## petříčekite (CuSe2)
vdW-DF-cx results
magnetic moment: 0.00 μB/atom

## MgMo5O8 in P21/c
DFT-r2SCAN results
enthalpy of formation: -1.97 eV/atom

## In4GaAl3Te8I4Br4 in P3m1
r2SCAN+rVV10 results
K0: 20 GPa

## ReTcB4 in Pmma
the Boltzmann equation for a metal (r2SCAN, scaled by Ziman's formula, with PBEsol's spin-orbit correction) results
phonon contribution to the electrical resistivity at 77 K (Ziman formula): 0.45 uOhm cm

## Ta3Rh4In2Sb3 in P-43m
r2SCAN+rVV10 results
computed minimum direct energy gap: 0.50 eV

## ScZrN2 in I4_1/amd
DFT-PBEsol results
line resistivity at 8 nm linewidth and 300 K (square cross-section): 19.8 uOhm cm

## La2NiO4 in P42/ncm
r2SCAN+U, with HSE06's ε∞ results
εs: 25.3

## ScSeS in P-1
AMSET without the carriers' screening of phonons (r2SCAN's bands fitted to HSE06's, with spin-orbit coupling) results
relative contribution of polar optical phonons to electron scattering in the pure crystal at 600 K: 73 %
n-type power factor anisotropy at 600 K (AMSET, best-axis peak over worst-axis value at the same doping): 40.2
AMSET power factor at 600 K and optimal electron doping along the most favourable axis: 56.5 μW/(cm K²)
n-type electrical conductivity from AMSET at a carrier density of 10¹⁹ cm⁻³ and T = 600 K: 13 S/cm
electron mobility at n = 10¹⁹ cm⁻³ and 600 K (AMSET): 8 cm² V⁻¹ s⁻¹

## Rb2RuAs2 in Ibam
DFT-r2SCAN results
magnetic moment: 0.00 μB/atom

## Sc2PdSi3 in Fmmm
DFT-r2SCAN results
modulus of elasticity in shear: 62 GPa
modulus of elasticity in tension: 156 GPa

## Nb19Ge5 in P2/m, (22-1) surface
DFT-r2SCAN results
workfunction: 3.81 eV

## LuAgMgTe3 in P6_3mc, temperature: 300
Boltzmann equation in r2SCAN results
r2SCAN BTE lattice thermal conductivity at room temperature, averaged over x, y and z: 1.00 W/(m·K)
smallest principal value of the lattice thermal conductivity tensor at room temperature from the Boltzmann transport equation with r²SCAN: 0.69 W/(m·K)
ratio of maximum to minimum directional lattice thermal conductivity at room temperature from the Boltzmann transport equation with the r2SCAN functional: 1.67
mean phonon Γ/ω at room temperature (r2SCAN BTE): 7.66 %
fraction of the phonon thermal conductivity carried by interband tunneling at room temperature (r2SCAN BTE): 11.99 %

## NdGaO3 in Pnma
DFT-HSE06 results
crystal density: 7.53 g/cm3
ΔE vs. competing phases: 21 meV atom⁻¹
observed: density = 7.57 g/cm³ (orthorhombic, single crystal)

## Ta3B2N in Cmmm
DFT-r2SCAN results
magnetic moment: 0.00 μB/atom

## YCoN in P4_2/mmc
DFT-r2SCAN results
mean atomic volume: 14.4 Å³ per atom

## Ca7Pb6La2Ge6Si3O34 in P-6
DFT-r2SCAN results
magnetic moment: 0.00 μB/atom

## α-MnTe
r2SCAN+rVV10 results
remark: without scattering by spins
a-axis lattice thermal conductivity at room temperature (r2SCAN, phonon BTE): 1.81 W/(m·K)
b-axis lattice thermal conductivity at room temperature from the Boltzmann transport equation with r2SCAN: 1.81 W/(m·K)
lattice thermal conductivity along the c axis at room temperature (BTE, r2SCAN): 2.85 W/(m·K)
average lattice thermal conductivity κL at room temperature without isotope scattering (Boltzmann transport equation, r2SCAN): 2.17 W/(m·K)
max. principal κL (300 K, BTE, r2SCAN): 2.85 W/(m·K)
observed: thermal conductivity = 0.013 W/(cm K) (298 K, stoichiometric)

## La2TiO5 in P2_1/c
DFT-PBEsol results
magnetic moment: 0.00 μB/atom

## CuNbO3 in R-3c
DFT-HSE06 results
enthalpy of formation: -1.98 eV/atom

## Na3CaSi8 in P-4m2
DFT-r2SCAN results
computed Eg: 0.00 eV

## D019 Fe3Sn in P63/mmc
DFT-r2SCAN results
K0: 116 GPa

## Ce2Ta3V3S12 in P-62m
DFT-r2SCAN results
mean atomic volume: 20.1 Å³ per atom

## Li2Ti3Pt2AuIn3 in I-4m2
HSEsol results
computed minimum direct energy gap: 1.20 eV
computed fundamental gap including spin–orbit effects: 1.13 eV
crystal density: 9.89 g/cm3
ΔE vs. competing phases: 21 meV atom⁻¹

## Nb2VO6 in P42/mnm
r2SCAN+U+rVV10 results
magnetic moment: 0.00 μB/atom